Computed values

DFT-HSE06 run on Mg4ZnCd3Hg4 (P-43m) finished: formation energy = -0.01 eV/atom
RPA@r2SCAN run on ZrPtAl (No. 189) (remark: doubtful: it includes the strain energy of another functional's geometry) finished: formation energy = -1.09 eV/atom
SevenNet-0 (machine-learned potential) run on IrCu₃ (No. 221) finished: formation energy = 0.13 eV/atom
DFT (LDA) run on B₅N₃P₂ (No. 44) (remark: doubtful: it includes the strain energy of another functional's geometry) finished: formation energy = -0.91 eV/atom